Computed values

orthorhombic Al8Rh2Fe [Immm], (001) surface plane, slab thickness = 10.7 Å | HSE06 (remark: not the ground state; doubtful) | density of states within about 0.2 eV of the Fermi level 0.217 states/eV per atom
cubic Tl3Sr [Pm-3m] | r2SCAN+SOC | density of states within about 0.2 eV of the Fermi level 0.524 states/eV per atom | mean Fermi velocity 7.123 10⁵ m/s
Zr3O, (11-20) slab, approx. thickness 11 Å, Ti instead of the outermost Zr | PBEsol | density of states within about 0.2 eV of the Fermi level 0.962 states/eV per atom | spin polarisation near the Fermi level 18.74 % | largest spin moment on one atom 0.828 μB
hexagonal AlGaPd2Mg4 [P-6m2] | LDA | density of states within about 0.2 eV of the Fermi level 0.322 states/eV per atom
Mo3Ti4, (10-11) slab, roughly 11 Å in thickness, a {433} face of the cubic parent, outermost titanium substituted with hafnium | BEEF-vdW | density of states within about 0.2 eV of the Fermi level 1.422 states/eV per atom
PtB, (100) film, about 8 Å thick, with Pd for the outermost Pt | PBEsol | density of states within about 0.2 eV of the Fermi level 0.492 states/eV per atom
tetragonal AuTiZr2 [P4/mmm], (110) surface plane, slab thickness = 8.8 Å | BEEF-vdW | density of states within about 0.2 eV of the Fermi level 1.274 states/eV per atom
cubic AlAgYCa [F-43m] | LDA | density of states within about 0.2 eV of the Fermi level 0.609 states/eV per atom | mean Fermi velocity 4.838 10⁵ m/s
tetragonal SnPd2BaSb [P4/nmm], (100) surface plane, slab thickness = 4.7 Å | PBEsol | density of states within about 0.2 eV of the Fermi level 0.750 states/eV per atom
RuPt2Al4 [R-3m], (11-20) surface, 10.5 Å film | HSE12s+SOC | density of states within about 0.2 eV of the Fermi level 0.327 states/eV per atom
rhombohedral ZrBaP2 [R-3m] | PBEsol | density of states within about 0.2 eV of the Fermi level 0.198 states/eV per atom | mean Fermi velocity 5.440 10⁵ m/s | shear modulus (Hill average) 44.66 GPa | Young's modulus (Hill average) 112.2 GPa | elastic constant C11 123.8 GPa | elastic constant C12 36.88 GPa
rhombohedral Pt3Mg4 [R-3m], (0001) surface plane, slab thickness = 21.2 Å | WC (remark: doubtful) | density of states within about 0.2 eV of the Fermi level 0.341 states/eV per atom
Mo2Ta5, (0001) slab, roughly 13 Å in thickness, a {111} face of the cubic parent, outermost tantalum substituted with vanadium | vdW-DF-C09 | density of states within about 0.2 eV of the Fermi level 0.967 states/eV per atom | spin polarisation near the Fermi level 11.35 % | largest spin moment on one atom 1.595 μB
orthorhombic MoCrAs2 [Pmc21] | HSE06 | density of states within about 0.2 eV of the Fermi level 0.418 states/eV per atom
tetragonal ULaAs2 [P4/mmm], (110) surface plane, slab thickness = 5.9 Å | PBEsol | density of states within about 0.2 eV of the Fermi level 1.682 states/eV per atom | spin polarisation near the Fermi level 90.45 % | largest spin moment on one atom 2.246 μB
tetragonal GaAu2LaSi [P4/nmm], (100) surface plane, slab thickness = 10.8 Å | BLYP | density of states within about 0.2 eV of the Fermi level 0.505 states/eV per atom
orthorhombic IST (In3SbTe2) [Immm], (100) surface plane, slab thickness = 4.3 Å | LDA (remark: doubtful) | density of states within about 0.2 eV of the Fermi level 0.571 states/eV per atom
orthorhombic CrCoAs2 [Pmn21], (010) surface plane, slab thickness = 10.7 Å | PBEsol | density of states within about 0.2 eV of the Fermi level 0.589 states/eV per atom | spin polarisation near the Fermi level 17.80 % | largest spin moment on one atom 2.923 μB
tetragonal Au3Pt [I4/mmm], (100) surface plane, slab thickness = 10.3 Å | r2SCAN+SOC (remark: doubtful) | density of states within about 0.2 eV of the Fermi level 0.330 states/eV per atom
monoclinic Ga4Ag2Sc3 [C2/m], (001) surface plane, slab thickness = 21.8 Å | PBEsol | density of states within about 0.2 eV of the Fermi level 0.574 states/eV per atom
orthorhombic IrLaGe2 [Cmcm] | HSE06 | density of states within about 0.2 eV of the Fermi level 0.410 states/eV per atom
monoclinic Ge9C [Cm], (010) surface plane, slab thickness = 3.9 Å | r2SCAN | density of states within about 0.2 eV of the Fermi level 0.153 states/eV per atom
tetragonal Au8Sb [I4/mmm], (110) surface plane, slab thickness = 12.6 Å | rVV10 | density of states within about 0.2 eV of the Fermi level 0.399 states/eV per atom
Sn3AsTe2, (110) slab, thickness: approx. 12 Å, indexing: ordered cell, substitution: Ti for outermost Sn | HSE06 (remark: doubtful) | density of states within about 0.2 eV of the Fermi level 0.204 states/eV per atom
SnZr3, (001) slab, approx. thickness 10 Å, Al instead of the outermost Sn | PBEsol | density of states within about 0.2 eV of the Fermi level 1.343 states/eV per atom
tetragonal Al3CuAg3 [I4mm], (110) surface plane, slab thickness = 10.5 Å | HSE06 | density of states within about 0.2 eV of the Fermi level 0.204 states/eV per atom
Bi2GaIn, (110) slab, thickness: approx. 13 Å, indexing: ordered cell, substitution: Sb for outermost Bi | HSE06 (remark: doubtful) | density of states within about 0.2 eV of the Fermi level 0.339 states/eV per atom
TiNiSi-type CoMnGe, (010) surface plane, slab thickness = 3.7 Å | r2SCAN | density of states within about 0.2 eV of the Fermi level 0.446 states/eV per atom | spin polarisation near the Fermi level -21.38 % | largest spin moment on one atom 3.827 μB
tetragonal SnAg2 [I4/mmm], (100) surface plane, slab thickness = 5.5 Å | r2SCAN | density of states within about 0.2 eV of the Fermi level 0.277 states/eV per atom
monoclinic MgSr8Ba2 [C2/m], (110) surface plane, slab thickness = 12.1 Å | r2SCAN | density of states within about 0.2 eV of the Fermi level 1.468 states/eV per atom
orthorhombic Pt3Ti2 [Cmcm], (001) surface plane, slab thickness = 9.2 Å | HSE06 | density of states within about 0.2 eV of the Fermi level 0.427 states/eV per atom
Ca4PtAu [C2/c], (001) surface, 10.9 Å film | WC | density of states within about 0.2 eV of the Fermi level 0.572 states/eV per atom